Computed values

| compound | case | theory | remark | substitutional-solute segregation energy to the CoSi fracture surface from bulk CoSi (negative for favorable segregation) [eV] |
|---|---|---|---|---|
| As substituting for Si at the coincidence interface of B20 CoSi(001) with N-terminated TiN(111) | one solute atom per 1.15 nm², matched at 6:15 surface cells, rotated by 0°, TiN strained by 1.5% and -2.4% | r²SCAN | not checked against measurements; an idealized interface, with no sites tried inside the TiN; r2SCAN probably overstates its magnetism; may not be fully relaxed; the host has moments that may be an artifact; the interface was relaxed in a higher electronic state | -1.73 |